Calculated properties

Y in contact with CdTe(001) / r2SCAN with HSE06 band edges (remark: this method failed a lab check: a barrier's change between two contacts on one III–V crystal; this method failed a lab check: a barrier's change between two nitrides or other such compounds on Si or Ge) / n-type SBH: -0.13 eV / p-type SBH: 1.37 eV